Simulation summary

tetragonal intermetallic La3ZnCd2 [No. 123], fixed La3ZnIn2 cell
functional: DFT (PBEsol)
ρλ along the c-axis: 17.52 10⁻¹⁶ Ω m²

hexagonal intermetallic Ru4RhPt [No. 187]
functional: r2SCAN meta-GGA
ρλ along the c-axis: 6.541 10⁻¹⁶ Ω m²

trigonal YPd2As2 (yttrium palladium arsenide) [No. 164], fixed YCu2As2 cell
functional: DFT (PBEsol)
ρλ along the c-axis: 11.14 10⁻¹⁶ Ω m²

tetragonal intermetallic TaCu3Al2 [No. 123]
functional: r2SCAN meta-GGA
ρλ along the c-axis: 23.58 10⁻¹⁶ Ω m²

hcp Rh [P63/mmc], at 8 GPa
functional: r2SCAN+rVV10
ρλ along the c-axis: 2.639 10⁻¹⁶ Ω m²

trigonal SrInAlGe2 (strontium indium aluminum germanide) [No. 156]
functional: DFT (PBEsol)
ρλ along the c-axis: 104.2 10⁻¹⁶ Ω m²
isotropic Poisson ratio (VRH): 0.261
isotropic aggregate V_P: 4.251 km/s
shear sound speed (polycrystalline): 2.418 km/s
Debye temperature from elastic constants: 275.9 K

trigonal intermetallic MgLuAu2Zn2 [No. 164]
functional: r2SCAN meta-GGA
ρλ along the c-axis: 12.23 10⁻¹⁶ Ω m²

WMo2 [P4/nmm], on the lattice of TaMo2
functional: DFT (PBEsol)
ρλ along the c-axis: 7.479 10⁻¹⁶ Ω m²

Co2Si2Ge [P-3m1], on the lattice of Co2Ga2Ge
functional: r2SCAN meta-GGA
ρλ along the c-axis: 39.49 10⁻¹⁶ Ω m²

tetragonal SrRuRhSi2 (strontium ruthenium rhodium silicide) [No. 119]
functional: r2SCAN meta-GGA
ρλ along the c-axis: 12.19 10⁻¹⁶ Ω m²

trigonal V4CN [No. 164]
functional: r2SCAN meta-GGA
ρλ along the c-axis: 9.825 10⁻¹⁶ Ω m²

CaCu2GaGe [I4mm]
functional: DFT (PBEsol)
ρλ along the c-axis: 9.496 10⁻¹⁶ Ω m²